| Crystal | Symmetry | Method | Heat of formation [eV per atom] | measured |
|---|---|---|---|---|
| SnMo2Se5 | P312 | r2SCAN+rVV10 | -0.65 | - |
| brownmillerite Sr<sub>2</sub>Fe<sub>2</sub>O<sub>5</sub> | Pbcm | r2SCAN+U | -2.42 | Sr2Fe2O5 (Ima2): formation enthalpy -509.6 kcal/mol, or -2.455 eV/atom (298 K) |
| Ba<sub>2</sub>RuO<sub>6</sub> | Amm2 | r2SCAN | -1.88 | - |
| Na2Mn2GeO5 | Pnma | r2SCAN | -1.86 | - |
| Ti<sub>3</sub>NbAs<sub>2</sub> | Pmm2 | r2SCAN | -0.83 | - |
| MnInO2(BO3) | P21/c | r2SCAN+U | -2.15 | - |
| Ti<sub>2</sub>Ta<sub>5</sub>Mn | Pn-3m | r2SCAN | 0.05 | - |
| MnFeB4 | Cmmm | r2SCAN | -0.12 | - |
| Bi<sub>3</sub>SbTe<sub>6</sub> | C2/m | r2SCAN+rVV10 | -0.24 | - |
| SnGeO | R-3m | r2SCAN+rVV10 | -0.62 | - |
| NiAl2ZrN4 | Pmm2 | r2SCAN | -0.99 | - |
| LaCuSiTe4 | I222 | r2SCAN+rVV10 | -0.69 | - |
| BaBiSnF<sub>7</sub> | P-1 | r2SCAN | -3.02 | - |
| V<sub>6</sub>Si<sub>2</sub>AsSe<sub>6</sub> | P1 | r2SCAN | -0.59 | - |
| BaAuInO<sub>4</sub> | P-4 | r2SCAN | -1.62 | - |
| Ni3Ga2Sb4 | C2/m | r2SCAN+rVV10 | -0.24 | - |
| Ru3O4 | C2/m | r2SCAN | -0.70 | - |
| Cs<sub>2</sub>SiP<sub>2</sub> | Ibam | r2SCAN | -0.62 | - |
| MgCoTe<sub>3</sub> | P2<sub>1</sub> | r2SCAN+rVV10 | -0.47 | - |
| LaAuPb | F-43m | r2SCAN | -0.88 | - |
| WOSe | P312 | r2SCAN+rVV10 | -1.34 | - |
| SbTe<sub>3</sub> | Cmcm | r2SCAN+rVV10 | 0.07 | - |
| Zn3VO5 | Pmn21 | r2SCAN+U+rVV10 | -1.88 | - |
| YO2 | I4/mmm | r2SCAN | -3.00 | - |
| orthorhombic Mn3AgAsTe2 | Imm2, orthorhombic | r2SCAN+rVV10 | -0.35 | - |
| MgPdV<sub>2</sub>O<sub>6</sub> | P-1 | r2SCAN+U | -2.05 | - |
| ScFe<sub>4</sub>Ga<sub>8</sub> | I4/mmm | r2SCAN | -0.22 | - |
| In<sub>7</sub>Si<sub>2</sub> | R-3m | r2SCAN | 0.18 | - |
| VSn2 | Fddd | r2SCAN | -0.05 | - |
| Zr3Ti2Fe2Pd4Sn5 | P42/nmc | r2SCAN | -0.63 | - |
| SnSi<sub>2</sub>O<sub>5</sub> | C2 | r2SCAN+rVV10 | -2.63 | - |
| SnTaO<sub>2</sub>N | P-1 | rev-vdW-DF2 | -1.74 | - |